Task: estimate the r2SCAN meta-GGA result for cubic La₂AuZn (Fm3̄m, cubic).
Answer: volume per atom 26.8 A^3/atom

Task: estimate the r2SCAN meta-GGA result for triclinic Ca₆Mg₅Al₂Si₁₁O₃₆ (P1, triclinic).
Answer: volume per atom 10.9 A^3/atom

Q: What does r2SCAN meta-GGA give for monoclinic ZrTaC (C2/m, monoclinic)?
A: The volume per atom is 15.4 A^3/atom.

Task: estimate the r2SCAN+rVV10 result for monoclinic C₇H₈ClN₃O₄S₂ (P2₁, monoclinic).
Answer: volume per atom 11.3 A^3/atom

Q: What does r2SCAN meta-GGA give for orthorhombic Sr₃Mg₃Al₈ (Immm, orthorhombic)?
A: The volume per atom is 23.5 A^3/atom.

Task: estimate the r2SCAN+U result for Ra2CaNpO6 (C2/m).
Answer: volume per atom 16.7 A^3/atom

Q: What does r2SCAN+rVV10 give for monoclinic CsPHS₃ (Cm, monoclinic)?
A: The volume per atom is 24.9 A^3/atom.

Task: estimate the r2SCAN meta-GGA result for Mg3AuSn (Pmma).
Answer: volume per atom 21.6 A^3/atom